First-principles data

At the r2SCAN on HSE06 geometries level, the complex formed by Mo incorporated on the In sublattice and Ga incorporated on the In sublattice (Mo_In–Ga_In) in bixbyite indium oxide (charge +1, spin 1, on the In site with 6 O at a mean 2.18 Å and the In site with 6 O at a mean 2.19 Å, about C1 symmetry, nucleus: Mo with 6 O at 2.00 to 2.17 Å, part of the defect and with the most spin) (remark: not checked against measurements) shows a ⁹⁵Mo nuclear quadrupole coupling constant of 6.97 MHz.
According to PBE0-D3(BJ)//ωB97X-D3(BJ), the gas-phase ion-pair formation e⁻ + Rh(NMe2)2 → Rh(NMe2)⁻ + NMe2⁺ (rearranged) + e⁻ (remark: not checked against measurements) has a thermochemical threshold at 0 K of 7.84 eV.
According to LAK on r2SCAN geometries, a Zn atom (bonded to 4 O and 1 H; to 4 O without the defect; 1.93 Å from the defect) at an O vacancy holding one H (charge -1; as H on metal; the missing O was bonded to 1 In, 1 Ga and 1 Zn; nearest metals Ga at 1.8 Å, Zn at 1.9 Å, Zn at 2.5 Å, In at 2.7 Å and Ga at 3.6 Å) in amorphous In-Ga-Zn-O (In:Ga:Zn = 2:1:2) (remark: such values missed their lab check; a learned potential made the glass; it may ionize in a larger cell; metals trap two of the electrons, and in HSE06 such forms are almost never as stable as charge +1) has a C_Q(⁶⁷Zn) of 17.5 MHz.
According to r2SCAN-D4/SMD//B3LYP-D4 with no outer waters and a literature proton hydration energy, the dissociation step [Ru(HSO₄)(H₂O)₅]⁺ = [Ru(SO₄)(H₂O)₅] + H⁺ (aqueous) (ligand, in any protonation state: sulfate) (remark: the same calculation in ωB97M-V/SMD missed its lab check; the method's mean absolute error on like measurements is 4.0 log units; a structure keeps a stray imaginary mode) has a pKa value at 25 °C of -3.3.
At the G0W0@ωB97X-D3(BJ)//ωB97X-D3(BJ) level, gaseous Co(O)H (name: hydridooxocobalt) (remark: not checked against measurements) shows an EB of occupied level 1 (numbered from the HOMO, degenerate levels grouped) of 10.9 eV, an EB of occupied level 2 (numbered from the HOMO, degenerate levels grouped) of 11.2 eV, an EB of occupied level 3 (numbered from the HOMO, degenerate levels grouped) of 11.9 eV, an EB of occupied level 4 (numbered from the HOMO, degenerate levels grouped) of 12.1 eV, an EB of occupied level 5 (numbered from the HOMO, degenerate levels grouped) of 12.3 eV and an EB of occupied level 6 (numbered from the HOMO, degenerate levels grouped) of 13.6 eV.
According to binary-encounter-Bethe (BEB) theory on G0W0 levels//ωB97X-D3(BJ), gaseous WHCl3 (name: trichlorohydridotungsten) (remark: not checked against measurements) has a total electron ionization cross section at 10 eV of 0.231 Å², a total electron ionization cross section at 12 eV of 0.546 Å², a total electron ionization cross section at 15 eV of 2.48 Å², a total electron ionization cross section at 20 eV of 6.56 Å², a total electron ionization cross section at 30 eV of 11.6 Å² and a total electron ionization cross section at 50 eV of 15.3 Å².
According to RPBE//rev-vdW-DF2, the dissociation of adsorbed HCOOH into adsorbed COOH and H on Rh(211) at an EtCp precoverage of 1.7 nm⁻² (1.78 nm² surface supercell) (remark: any barrier to entering the layer is left out) has an apparent activation energy relative to the gas-phase reactant of -0.06 eV.
According to DD-r2SCAN, the complex formed by N at an interstitial site and N incorporated on the C sublattice (Nᵢ–N_C) in 4H-silicon carbide (ground-state configuration in each charge state) (remark: not checked against measurements) has a lowest principal value of the force dipole tensor at defect charge q = +1, Fermi level at the top of the valence band (positive when it dilates the crystal) of 2.4 eV, a middle eigenvalue of the elastic dipole tensor, charge state +1, EF at the valence band maximum (positive for lattice expansion) of 5.6 eV and a highest principal component of the elastic dipole tensor, P_max (charge state +1, Fermi level at the valence band maximum, positive for expansion of the host) of 27.9 eV.
According to DFT-HSE06, a near-interfacial N atom occupying one C site in a stack of SiO₂ on the polar planes of 4H-SiC (interface 1: SiO₂ on Si-face 4H-SiC(0001), depth in SiC: 6.4 Å, nearest neighbors of site: 4 Si) (remark: one site in one model) has a net magnetic moment (spin only) in charge state +1 of 0.00 μ_B, a minimum bond length at the N atom (N–Si bond), charge state +1 of 1.900 Å and a partial charge of the nitrogen atom from intrinsic atomic orbitals, charge state +1 of -0.91 e.
At the TASK on r2SCAN geometries level, Sn-substituted AlP (F-43m, Al-site dopant fraction 6.25%, dopant concentration 1.5×10²¹ cm⁻³) (neutral dopants arranged periodically, fixed undoped r2SCAN cell, without spin-orbit interaction) (remark: not checked against measurements) shows a VBM shift upon doping, with host-core alignment of -0.069 eV, a fraction of spectral weight preserved at the valence band edge of 99 %, a Sn character of the VBM of 1.7 %, a ΔE_CBM (doped minus undoped, host cores aligned) of -0.141 eV, a retained spectral weight at the conduction band minimum (CBM) of 99 % and a Sn character at the bottom of the conduction band of 8.5 %.
At the DFT-r2SCAN level, a Ga atom (with a share of the trapped electrons; neighbours O at 1.94, 1.94 and 2.23 Å; H at 1.76 Å; nearest metal Ga at 2.50 Å; 1.74 Å from the defect) at an O vacancy with one H 3.0 Å away (charge -1; as H on metal; the missing O was bonded to 2 Ga and 2 Zn; the metals nearest to the vacant site are Ga at 1.1 Å, Ga at 1.7 Å, Zn at 2.5 Å, Ga at 3.2 Å and Zn at 3.4 Å) in a-Ga-Zn-O (cation ratio Ga:Zn = 2:1) (remark: such values missed their lab check; a learned potential made the glass; metals trap two of the electrons; includes a lasting rearrangement of the glass; the sign means little, as η is near 1) shows a nuclear quadrupole coupling constant C_Q of ⁷¹Ga of -17.5 MHz and a ηQ of 0.91.
At the LAK on r2SCAN geometries level, an O atom (bonded to 4 Zn; 2.66 Å from the defect) at an O vacancy holding one H (charge -1; as H on metal; the missing O was bonded to 1 In and 2 Zn; nearest metals Zn at 1.7 Å, In at 1.9 Å, Zn at 2.0 Å, Zn at 3.1 Å and Zn at 3.4 Å) in a-In-Zn-O (cation ratio In:Zn = 1:1) (remark: such values missed their lab check; a learned potential made the glass; it may ionize in a larger cell; metals trap two of the electrons, and in HSE06 such forms are almost never as stable as charge +1) shows a C_Q(¹⁷O) of 2.37 MHz.
At the r2SCAN with HSE06 band edges level, vanadium incorporated on the Ge sublattice in α-quartz germanium dioxide (remark: less sure for a partly filled d or f shell; the host's gap may be too narrow; this method missed its lab check) shows an ε(0/+) − Ev of 3.67 eV, an Ec − ε(0/+) of 1.82 eV, an ε(−/0) − Ev of 5.14 eV and an Ec − ε(−/0) of 0.35 eV.
At the DD-PBE0 on HSE06 geometries level, P on the Ga site (P_Ga) in gallium phosphide (GaP) (charge +1, spin 1/2, about C3v symmetry, nucleus: P with 1 P at 2.25 Å and 3 Ga at 2.39 to 2.43 Å, 3.92 Å from the atom with the most spin, mean of 3 alike) (remark: the isotropic part lacks core polarization) shows a ³¹P isotropic hyperfine interaction a_iso of 53.7 MHz and a b(³¹P) (A∥ = a + 2b) of 17.9 MHz.
At the RPBE ΔSCF on r2SCAN+rVV10 geometries level, a Ru atom (bonded to H and 6 C, and to 3 Ru of the surface) of intact adsorbed RuCp2 on pristine ruthenium (0001) substrate (surface coverage 0.99 nm⁻²) (remark: its lab check passed, but had no case like this; partly dissociated, with a bond stretched by over 18%; less sure for a transition metal in a compound) shows an EB(Ru 3d5/2) (EF = 0, calibrated to one experimental line) of 279.88 eV and a Ru 3d5/2 BE shift from the substrate signal of -0.12 eV.
At the LAK on r2SCAN geometries level, an O atom (bonded to 1 Ga and 2 Zn; to 2 Ga and 1 Zn without the defect; 3.86 Å from the defect) at an O vacancy (charge 0; the missing O was bonded to 2 Ga and 1 Zn; nearest metals Ga at 1.6 Å, Ga at 1.7 Å, Zn at 2.6 Å, Ga at 3.0 Å and Ga at 3.3 Å) in a-Ga-Zn-O (cation ratio Ga:Zn = 5:1) (remark: such values missed their lab check; a learned potential made the glass) shows a C_Q(¹⁷O) of 3.99 MHz.